r2SCAN+rVV10 gives aluminum scandium lanthanum oxide glass (Sc/(Al+Sc+La) = 0.12, La/(Al+Sc+La) = 0.08) (remark: a learned potential made the glass) a harmonic vibrational heat capacity per unit mass at 500 K of 0.850 J g⁻¹ K⁻¹ and a harmonic vibrational heat capacity per unit mass at 600 K of 0.891 J g⁻¹ K⁻¹.
r2SCAN+rVV10 predicts that hafnium titanium oxide glass (Ti/(Hf+Ti) = 0.2) (remark: a learned potential made the glass) has a mass density ρ_m of 8.432 g/cm^3, a Young's modulus of 138.586 GPa, an average cation coordination number of 6.222, a bond length averaged over all bonds of 2.072 Å and an E_form of -3.638 eV/atom.
DFT-r2SCAN predicts that Hf-Zr-O-N glass (cation ratio Hf:Zr = 91:9, N/(N+O) = 0.35) (remark: a learned potential made the glass) has a static dielectric constant of 23.436.
r2SCAN+rVV10 predicts that B0.45Si0.32P0.23Ox glass (remark: a learned potential made the glass; the cells have voids) has a harmonic vibrational heat capacity per unit mass at 100 K of 0.282 J g⁻¹ K⁻¹, a harmonic vibrational heat capacity per unit mass at 150 K of 0.431 J g⁻¹ K⁻¹, a harmonic vibrational heat capacity per unit mass at 200 K of 0.563 J g⁻¹ K⁻¹, a harmonic vibrational heat capacity per unit mass at 250 K of 0.677 J g⁻¹ K⁻¹, a harmonic vibrational heat capacity per unit mass at 300 K of 0.776 J g⁻¹ K⁻¹ and a harmonic vibrational heat capacity per unit mass at 400 K of 0.934 J g⁻¹ K⁻¹.
r2SCAN+rVV10 gives Ge–Te–S glass (26 at.% Ge, 16 at.% Te and 58 at.% S) (remark: a learned potential made the glass) an average Born effective charge of Ge of 2.57 e, an average Born effective charge of S of -1.29 e and an average Born effective charge of Te of 0.48 e.
r2SCAN+rVV10 gives As–Te–S glass (12 at.% As, 50 at.% Te and 38 at.% S) (remark: a learned potential made the glass; this method failed its lab check; its conductivities tend to be low) a 600 K thermal conductivity by the Allen-Feldman (AF) method of 0.141 W/(m·K).
r2SCAN+rVV10 gives amorphous Hf67Lu18Ta9La6 oxide (remark: a learned potential made the glass) a minimum thermal conductivity κ_min at 300 K from the Cahill model of 0.86 W/(m·K), a high-temperature amorphous limit of thermal conductivity (Cahill–Pohl) of 0.94 W/(m·K), a longitudinal speed of sound of 4.54 km s⁻¹ and a shear sound velocity of 2.37 km s⁻¹.
r2SCAN with HSE06's shift predicts that Ge–Sb–Te–Se glass (30 at.% Ge, 16 at.% Sb, 48 at.% Te and 6 at.% Se) (remark: a learned potential made the glass) has a refractive index (1550 nm) of 4.677.
r2SCAN+rVV10 gives amorphous Ta32Zr31Hf25Si12 oxide (remark: a learned potential made the glass; this method failed its lab check; its conductivities tend to be low) a 100 K thermal conductivity by the Allen-Feldman (AF) method of 0.369 W/(m·K), a 150 K thermal conductivity by the Allen-Feldman (AF) method of 0.502 W/(m·K), a 200 K thermal conductivity by the Allen-Feldman (AF) method of 0.601 W/(m·K), a 250 K thermal conductivity by the Allen-Feldman (AF) method of 0.673 W/(m·K), a 400 K thermal conductivity by the Allen-Feldman (AF) method of 0.795 W/(m·K) and a 500 K thermal conductivity by the Allen-Feldman (AF) method of 0.835 W/(m·K).
DFT-r2SCAN gives Al0.6Zr0.4Ox glass (remark: a learned potential made the glass) a static dielectric constant of 15.117.
r2SCAN with HSE06's shift gives Ge–As–Te glass (5 at.% Ge, 21 at.% As and 74 at.% Te) (remark: a learned potential made the glass) a refractive index (1550 nm) of 4.745.
r2SCAN with HSE06's shift predicts that zirconium titanium oxide glass (Ti/(Zr+Ti) = 0.12) (remark: a learned potential made the glass) has a calculated Tauc gap energy E_T of 4.465 eV and a refractive index (633 nm) of 2.218.
r2SCAN+rVV10 gives amorphous Al60La33Mg7 oxynitride with 21% N (remark: a learned potential made the glass) an average Born effective charge of Al of 2.58 e, an average Born effective charge of La of 3.97 e, an average Born effective charge of Mg of 2.02 e, an average Born effective charge of N of -2.51 e and an average Born effective charge of O of -2.20 e.
DFT-HSE06 gives C in an interstitial position in aluminum-hafnium-oxygen glass (25 at.% Al, 12.5 at.% Hf and 62.5 at.% O) (averaged over sites) (remark: this method missed its lab check; a learned potential made the glass) a vertical (Franck–Condon) +1 → +2 transition level above the VBM of 1.67 eV, a vertical trap depth below the conduction band edge for q = +1 → +2 of 4.06 eV, a vertical (Franck–Condon) +1 → 0 transition level above the VBM of 5.40 eV, a vertical trap depth below the conduction band edge for q = +1 → 0 of 0.33 eV, a vertical (Franck–Condon) 0 → +1 transition level above the VBM of 1.43 eV and a vertical trap depth below the conduction band edge for q = 0 → +1 of 4.30 eV.
r2SCAN+rVV10 predicts that Si0.4Al0.36La0.24Ox glass (remark: a learned potential made the glass) has a harmonic vibrational heat capacity per unit mass at 100 K of 0.212 J g⁻¹ K⁻¹, a harmonic vibrational heat capacity per unit mass at 150 K of 0.322 J g⁻¹ K⁻¹, a harmonic vibrational heat capacity per unit mass at 200 K of 0.413 J g⁻¹ K⁻¹, a harmonic vibrational heat capacity per unit mass at 250 K of 0.486 J g⁻¹ K⁻¹, a harmonic vibrational heat capacity per unit mass at 300 K of 0.546 J g⁻¹ K⁻¹ and a harmonic vibrational heat capacity per unit mass at 400 K of 0.631 J g⁻¹ K⁻¹.
r2SCAN with HSE06's shift gives Ga–Ge–Te–Se glass (9 at.% Ga, 30 at.% Ge, 31 at.% Te and 30 at.% Se) (remark: a learned potential made the glass; this method failed a lab check: Tauc gap, between like materials) a calculated Tauc gap energy E_T of 0.765 eV.